First-principles data

When W replacing Ta in aluminum tantalate (I41md, #109) (at the chemical potential limit most favorable to the defect) is calculated with r2SCAN with HSE06 band edges, the defect formation energy of the +1 charge state for EF at the valence band edge is -2.35 eV, the defect formation energy of the 0 charge state for EF at the valence band edge is 0.58 eV and the defect formation energy of the -1 charge state for EF at the valence band edge is 4.50 eV.
When F on O's site in rutile TiO2 (P42/mnm) is calculated with DD-RSH-CAM (remark: further charges may be stable), the classical activation barrier to radiationless hole capture at a centre of charge 0 is 0.98 eV.
We ran r2SCAN with HSE06 band edges on As replacing P in γ-manganese tetraphosphide (crystallographic site 4a located at 0.2, 0.25, 0.44) and found that its number of unpaired electrons per defect of charge -2 is 2.
We ran G₀W₀@PBE on Ba2V2Te2O11 (P21/m, #11) (at the r2SCAN geometry) and found that its theoretical electronic band gap is 5.2 eV.
When the 193Ir Mössbauer parameters of La2Ir2Ga (Immm, #71) is calculated with r2SCAN, the quadrupole splitting (QS) at the Ir site is 6.03 mm/s, the Ir-site Vzz is 36.3 ×10²¹ V/m² and the electric field gradient asymmetry η at the iridium nucleus is 0.70.
When TiCoSn (Pnma, #62) is calculated with r2SCAN with spin–orbit coupling, the m_orb(Ti) for M ∥ c is -0.002 μB and the m_orb(Co) for M ∥ c is 0.063 μB.
When Mg5Te4S (I-4m2, #119) is calculated with r2SCAN+rVV10, the single-axis rms displacement u_rms (Mg, 0 K) is 0.063 Å, the single-axis rms displacement u_rms (Te, 0 K) is 0.045 Å and the single-axis rms displacement u_rms (S, 0 K) is 0.057 Å.
When Sc4FeRu (P4/mmm, #123) is calculated with r2SCAN with spin–orbit coupling, the MAE per unit volume is 0.057 MJ/m³ and the magnetocrystalline anisotropy (MCA) is 0.042 meV per magnetic atom.
We ran r2SCAN on VPd4Au (Pmmm, #47) and found that its absolute value of the nuclear quadrupole coupling constant of gold is 27.4 MHz and its max. NQR freq. (Au) is 14.6 MHz.
When thallium(I) arsenate (P63, #173) is calculated with r2SCAN, the single-axis rms displacement u_rms (Tl, 0 K) is 0.044 Å, the single-axis rms displacement u_rms (As, 0 K) is 0.042 Å and the single-axis rms displacement u_rms (O, 0 K) is 0.070 Å.
When Mg2WIr5B2 (P4/mbm, #127) is calculated with r2SCAN, the B-site Vzz is 0.18 ×10²¹ V/m², the electric field gradient asymmetry η at the boron nucleus is 0.71 and the absolute value of the nuclear quadrupole coupling constant of boron is 0.179 MHz.
We ran r2SCAN with spin–orbit coupling on MnNi2Ge3 (Cmmm, #65) and found that its MAE per unit volume is 0.042 MJ/m³ and its magnetocrystalline anisotropy (MCA) is 0.023 meV per magnetic atom.
When Mn replacing Sn in tin(II) oxysulfate (P-421c, #114) (at (0.01, 0.16, 0.13) on a 8e lattice site) is calculated with r2SCAN with HSE06 band edges (remark: further charges may be stable), the ZPL (e⁻ capture at q = +1) is 3.24 eV, the lattice relaxation energy for electron capture by the +1 charge state is 1.57 eV, the avg. phonon energy (e⁻ capture at q = +1) is 64 meV, the classical barrier for nonradiative electron capture in the +1 charge state is 0.45 eV, the emission peak energy for radiative electron capture in charge state +1 is 1.67 eV and the full width at half maximum of the emission band at 300 K for electron capture at charge +1 is 0.81 eV.
We ran r2SCAN+rVV10 on Tl2SrHgBr6 (R3, #146) and found that its Hg-site Vzz is 3.51 ×10²¹ V/m² and its electric field gradient asymmetry η at the mercury nucleus is 0.00.
We ran r2SCAN+rVV10 on GeNbSe4 (P21, #4) and found that its energy above hull (E_hull) is 54 meV/atom, its atomization energy per atom is 4.21 eV atom⁻¹ and its ρ is 5.72 g/cm3.
When NaAg2AuCl8 (P2/m, #10) is calculated with r2SCAN+rVV10, the Au-site Vzz is -8.81 ×10²¹ V/m², the electric field gradient asymmetry η at the gold nucleus is 0.28, the absolute value of the nuclear quadrupole coupling constant of gold is 117 MHz and the max. NQR freq. (Au) is 59.0 MHz.
When Sr2Rh4GeAs3 (P-4m2) is calculated with r2SCAN, the energy above hull (E_hull) is 60 meV/atom.
When Ge vacancy in Ag2CdGeTeSe3 (Cm) is calculated with HSE06, the (+/0) defect level above the top of the valence band is 0.62 eV and the (+/0) defect level below the bottom of the conduction band is 0.07 eV.
We ran r2SCAN on the 197Au Mössbauer parameters of Sr4Au2N (I4/mmm, #139) and found that its quadrupole splitting (QS) at the Au site is 0.93 mm/s, its Au-site Vzz is 8.73 ×10²¹ V/m² and its electric field gradient asymmetry η at the gold nucleus is 0.00.
When Cl replacing O in Hf3O3N2 (Cm, #8) (Wyck. 2a, frac. coords. 0.81 0 0.32, most defect-favoring growth limit) is calculated with r2SCAN with HSE06 band edges, the defect formation energy of the +1 charge state for EF at the valence band edge is -0.99 eV, the defect formation energy of the 0 charge state for EF at the valence band edge is 2.48 eV and the defect formation energy of the -1 charge state for EF at the valence band edge is 6.16 eV.
When MnPd6Ge (P4/mmm) is calculated with r2SCAN with spin–orbit coupling, the m_orb(Mn) for M ∥ c is 0.013 μB and the orbital magnetic moment of manganese with spins along [110] is 0.015 μB.
We ran r2SCAN with HSE06 band edges on Ta on W's site in Li2W2O7 (P-1) (site 2i at 0.19 0.95 0.84, in the growth that favours it most) (remark: further charges may be stable) and found that its ΔHf (EF = E_VBM + Eg/2) is 1.09 eV.
We ran r2SCAN with HSE06 band edges on Al replacing Hf in orthorhombic-I hafnium oxide (at the chemical potential limit most favorable to the defect) and found that its ΔHf (EF = E_VBM + Eg/2) is 1.21 eV.
We ran r2SCAN with spin–orbit coupling on MgMnPt2 (P4/mmm) and found that its m_orb(Mn) for M ∥ c is 0.034 μB and its orbital moment μL of Mn for spins parallel to the a axis is 0.025 μB.
We ran r2SCAN with spin–orbit coupling on HfCrAl (Imma, #74) and found that its mL(Cr) with the spin axis along [0 1 0.02] is -0.054 μB and its mL(Cr) with the spin axis along [0 −0.03 1] is -0.054 μB.
We ran r2SCAN+rVV10 on Ba4Se3 (R-3m, #166) and found that its DOS at the Fermi level is 0.26 per eV per atom and its bare electronic specific heat coefficient γ is 4.34 mJ/(mol K²).
We ran r2SCAN on Ca6Mg2In (P-3m1) and found that its elastic anisotropy index Aᵁ is 6.2.
We ran r2SCAN+rVV10 on InGaAs2(100) [zincblende (110)] with a Bi2Ru2O7(110) overlayer (remark: this method failed a lab check: work of separation) and found that its ideal work of separation is 1.03 J/m².
When MnCrS4 (P2/m, #10) is calculated with r2SCAN with spin–orbit coupling, the μ_orb of Mn (spins ∥ b) is 0.003 μB, the μ_orb of Cr (spins ∥ b) is -0.019 μB, the mL(Mn) with the spin axis along [1 0 −0.12] is 0.002 μB and the mL(Cr) with the spin axis along [1 0 −0.12] is -0.017 μB.
We ran r2SCAN+rVV10 on Ba6GeP2 (C2/m, #12) and found that its number of 3p electrons per phosphorus atom in filled states is 5.0 and its DOS-weighted average of E − E_VBM over occupied P 3p states is -1.66 eV.
When a film of a-Ti0.7Sc0.3O1.85 on GaN is calculated with r2SCAN (remark: a learned potential made the glass), the density ρ of the insulating film is 3.511 g/cm3 and the high-frequency dielectric constant of the insulator is 4.641.
We ran HSE06 on Tl2Hg2NiCl8 (C2/m, #12) and found that its magnitude of the largest Ni magnetic moment within atomic spheres is 1.69 μB.